According to r2SCAN, Ge on Si's site next to interstitial C in diamond cubic Si (Fd-3m) (charge 0, Cs symmetry, local vibrational mode: the highest of 2) has a share of the mode's kinetic energy (on the defect's C) of 0.81, a share of the mode's kinetic energy (on a Si 1.81 Å from the defect's C) of 0.08, a share of the mode's kinetic energy (on a Si 1.80 Å from the defect's C) of 0.06, a share of the mode's kinetic energy (on a Si 1.73 Å from the defect's C) of 0.05 and an angle of the motion from a ⟨111⟩ direction (for the defect's C) of 12 degrees.

At the r2SCAN level, the carbon–magnesium complex (CSi–MgSi) in quartz (silicon(IV) oxide) (P3221) (charge -1, C1 symmetry, local vibrational mode: the highest of 2, mainly a stretch of O-C) shows a share of the mode's kinetic energy (on the defect's C) of 0.65, a share of the mode's kinetic energy (on an O 1.22 Å from the defect's C) of 0.33 and an angle of the motion from the c axis (for the defect's C) of 45 degrees.

At the r2SCAN level, the nitrogen–nitrogen complex (N(i)–N(i)) in 4H-carborundum (4H polytype, charge -2, Cs symmetry, local vibrational mode: the 2nd highest of 6 found about its light atoms, mainly a stretch of C-N) (remark: further local modes may be missing) shows a share of the mode's kinetic energy (on the other of the defect's two N) of 0.52, a share of the mode's kinetic energy (on a C 1.44 Å from the defect's N) of 0.41 and an angle of the motion from the c axis (for the other of the defect's two N) of 30 degrees.

According to r2SCAN, the indium–sulfur complex (InHf–SO) in monoclinic hafnium(IV) oxide (charge +3, at a 4-fold site of O, C1 symmetry, local vibrational mode: the 2nd highest of 2, mainly a stretch of O-S) (remark: may lie within the host's longitudinal optical band) has a share of the mode's kinetic energy (on an O 1.62 Å from the defect's S) of 0.44, a share of the mode's kinetic energy (on the defect's S) of 0.20, a share of the mode's kinetic energy (on a nearby O) of 0.08 and a share of the mode's kinetic energy (on an O 1.59 Å from the defect's S) of 0.03.